Co₂NiCu [I4/mmm] / DFT (PBEsol) / theoretical band gap 0.00 eV
Al₅P₄As [R3m] / HSEsol / theoretical widest gap near the Fermi level 1.937 eV / theoretical gap between filled and empty levels 1.937 eV